Simulation summary

a 6-atom Ni cluster on TiN(111) terminated by a complete F layer at the positions of the next N layer (lowest heaped or upright form) was studied in r²SCAN+rVV10 (remark: an idealized termination), where its shortest Ni-Ni internuclear distance in the cluster equals 2.26 Å, its shortest interatomic distance to F in the surface equals 2.15 Å, its Σq_Bader over the cluster atoms equals 0.50 e, its ms of the cluster (Hirshfeld, net) equals 7.2 μ_B and its E_adh, frozen free-cluster reference (positive = bound) equals 0.77 eV.